r2SCAN meta-GGA run on HgSiTe₄Tl₂ (I4̄2m) finished: electronic part of the relative permittivity at the r²SCAN level = 12.09
r2SCAN meta-GGA run on wolframite-type zinc molybdate finished: electronic part of the relative permittivity at the r²SCAN level = 5.48
r2SCAN meta-GGA run on strontium orthoplumbate (Sr₂PbO₄) (Pbam) finished: electronic part of the relative permittivity at the r²SCAN level = 4.26
r2SCAN meta-GGA run on LuSnSbO6 (P312) finished: electronic part of the relative permittivity at the r²SCAN level = 3.78
r2SCAN meta-GGA run on lutetium stannate (Lu₂Sn₂O₇) (Fd3̄m) finished: electronic part of the relative permittivity at the r²SCAN level = 4.06
r2SCAN meta-GGA run on Ba2AlSbS5 (Pnma) finished: electronic part of the relative permittivity at the r²SCAN level = 5.22
r2SCAN meta-GGA run on Ag₃AsSe₄ (Pmn2₁) finished: electronic part of the relative permittivity at the r²SCAN level = 10.40
r2SCAN meta-GGA run on β-NaFeO2-type magnesium silicon nitride finished: electronic part of the relative permittivity at the r²SCAN level = 4.07